First-principles data

crystal	space group	measured	method	theoretical E_gap [eV]
rutile-type ZrO₂	No. 136	ZrO2 (phase not stated): band gap 5.8 eV (gate oxide)	HSE06 hybrid DFT	5.26